Q: What does r²SCAN give for SmHfF₇ (P2₁)?
A: The modulus of elasticity in shear is 31 GPa and the Young modulus is 77 GPa.

Q: What does PBEsol give for ScMn2Al5 (I4/mmm)?
A: The modulus of elasticity in shear is 88 GPa and the Young modulus is 211 GPa.